Calculated properties

Boltzmann equation in r2SCAN+rVV10 predicts that TeSe2 (C2) has an off-diagonal fraction κ_OD/κ_L at 300 K (BTE, r2SCAN) of 1.90 %, a max-to-min anisotropy ratio of the phonon thermal conductivity at 300 K from r²SCAN BTE calculations of 3.32, a lattice contribution to the thermal conductivity along the least conducting axis at 300 K, calculated by solving the BTE with the r²SCAN functional of 1.10 W m⁻¹ K⁻¹, a mean fractional phonon linewidth at T = 300 K from r²SCAN Boltzmann transport calculations of 2.09 %, an average κ_L at 300 K (BTE, r2SCAN) of 2.11 W m⁻¹ K⁻¹ and an average κ_lat (r2SCAN+vdW, 300 K, grain size 50 nm) of 1.4 W m⁻¹ K⁻¹.